Computed values

| Crystal | Space group | System | Method | Remark | Result |
|---|---|---|---|---|---|
| silylation channel of the gas-phase TaCl<sub>5</sub> + Si<sub>2</sub>Cl<sub>6</sub> reaction leading to Ta(SiCl<sub>3</sub>)Cl<sub>4</sub> + SiCl<sub>4</sub> | - | - | transition-state theory with Eckart tunneling on PBE0-D3(BJ)//ωB97X-D3(BJ) | not checked against measurements; a far lower saddle may exist | log10(k<sub>∞</sub>/cm³ molecule⁻¹ s⁻¹) at 100 °C -39.4; log10(k<sub>∞</sub>/cm³ molecule⁻¹ s⁻¹) at 200 °C -34.4; log10(k<sub>∞</sub>/cm³ molecule⁻¹ s⁻¹) at 300 °C -31.1; log10(k<sub>∞</sub>/cm³ molecule⁻¹ s⁻¹) at 400 °C -28.8 |
| Ti<sub>2</sub>AlN | P6<sub>3</sub>/mmc | vacancy-mediated molybdenum diffusion, on Al's site, paired with a vacancy of Al | RPBE on r2SCAN geometries | the same calculation in r2SCAN missed its lab check | extrinsic diffusion activation energy (fixed vacancy concentration) 0.86 eV |
| interstitial O in amorphous In-Zn oxide (In:Zn = 1:2) | - | at a site where it rests at charge 0 as a peroxide ion, with O bonded to Zn at 2.04 Å, Zn at 2.05 Å, Zn at 2.11 Å, and O bonded to Zn at 2.01 Å, Zn at 2.02 Å | HSE06 (relaxed in HSE06) | a learned potential made the glass; not checked against measurements, and a related check on crystals missed; the RPA puts such levels lower in energy; one site in one model | (0/-2) CTL below the CBM 0.25 eV |
| rutile TiO<sub>2</sub> supercell (8 formula units) with 3 Ce substituting for Ti | - | one quasi-random cell, stress-free, space group C2, the ideal rutile cell's axes a ≤ b | PBEsol | not checked against measurements; the cell is polar, so this may be a frozen ferroelectric's response; undoped rutile TiO2 comes out much too soft; includes local shifts around the defects | ionic polarization calculated from formal charges 20.9 μC cm⁻² |